Calculations on Na9Sn4 in #63 (strained +3% in shear between [010] and [001]) with vdW-DF yield an electronic DOS in a window of about ±0.4 eV centered on the Fermi energy of 0.285 states/eV per atom.
Calculations on CuF6InNi in #102 with PBE+U yield an average volume per atom of 13.3 Å3/atom.
With PBE0, we obtain for Hf2LaNaO6 in #123 (under 9 GPa) a theoretical electronic band gap of 5.89 eV.
With DFT (r2SCAN), we obtain for Mg in Fm-3m an electronic DOS in a window of about ±0.2 eV centered on the Fermi energy of 0.426 states/eV per atom, an average band velocity magnitude at E_F of 11.79 10⁵ m/s, a Hill shear modulus of 16.41 GPa, a Hill Young's modulus E_H of 43.26 GPa, an elastic stiffness c11 of 48.28 GPa and an elastic stiffness c12 of 35.22 GPa. When Mg (P63/mmc) is measured, the shear modulus is 16.2 GPa and the Young's modulus is 44 GPa (tensile).
With WC, we obtain for AsGaIn2Li4 in #166 a theoretical electronic band gap of 0.00 eV.
Calculations on Co3Au3Sn2 in R-3m with AM05 (remark: doubtful: it includes the strain energy of another functional's geometry) yield a ΔE_f of 0.22 eV atom⁻¹.
Calculations on ordered Ga0.5Al0.5 in #166 (strained +4.5% in shear between [1-100] and [0001]) with DFT-PBE yield a theoretical electronic band gap of 0.00 eV.
Calculations on Ge2Si in #156 with PBE0 yield a theoretical E_g^dir of 1.517 eV.